{"compound": "θ-Al2O3", "space_group": "C2/m, monoclinic", "system": "H in an interstitial position paired with H in an interstitial position, charge -1, spin 1/2, about C1 symmetry, nucleus: O with 3 Al at 1.76 to 1.86 Å, 2.34 Å from the atom with the most spin", "method": "hybrid DFT (HSE06)", "remark": "this charge is never the stable one", "isotropic ¹⁷O hyperfine coupling a [MHz]": -31.1, "axial ¹⁷O hyperfine coupling b (A∥ = a + 2b) [MHz]": -7.25, "quadrupole coupling eQVzz/h of ¹⁷O [MHz]": 3.76, "field-gradient asymmetry η": 0.10, "net spin on the atom (in its Voronoi cell) [electrons]": 0.041, "net s spin on the atom (in its PAW sphere) [electrons]": 0.004}
{"compound": "HfZrO4", "space_group": "Pc", "system": "Y on Zr's site next to interstitial H, polar orthorhombic phase, Hf and Zr in alternate (001) planes, charge -1, spin 1/2, about C1 symmetry, nucleus: O with 2 Hf at 2.13 to 2.28 Å and 2 Zr at 2.14 to 2.21 Å, 2.21 Å from the atom with the most spin", "method": "hybrid DFT (HSE06)", "remark": "this charge is never the stable one", "isotropic ¹⁷O hyperfine coupling a [MHz]": -10.9, "axial ¹⁷O hyperfine coupling b (A∥ = a + 2b) [MHz]": -6.16, "net spin on the atom (in its Voronoi cell) [electrons]": 0.053, "net s spin on the atom (in its PAW sphere) [electrons]": 0.001, "net p spin on the atom (in its PAW sphere) [electrons]": 0.021}